DFT results

Q: What does r²SCAN give for Fe replacing Cu (site 3 of 3) in Co₄Ag₅Cu₃ in P3m1, No. 156 (dopant: Fe, 11.1%)?
A: The DOS within ~0.4 eV of EF is 0.542 states/eV per atom, the spin polarisation near the Fermi level is -51.12 %, the net magnetic moment of the simulation cell (spin only) is 25.59 μB and the largest atomic spin magnetic moment is 3.108 μB.

Q: What does PET-MAD-S 1.6 (machine-learned potential) give for Nb replacing Hf in Sc₃HfPd₄ in R3̄m, No. 166 (sublattice concentration 1/4)?
A: The energy of substitution is 1.37 eV.